With SevenNet-l3i5 (machine-learned potential), we obtain for IrGa2 (P-62m) an elastic tensor component C44 of 23.33 GPa, a Poisson's ratio from the Hill-averaged bulk and shear moduli of 0.430, a longitudinal sound speed in the polycrystalline material of 3.949 km/s, an aggregate shear-wave velocity VS of 1.385 km/s and a Debye temperature ΘD from the average sound velocity of 189.1 K.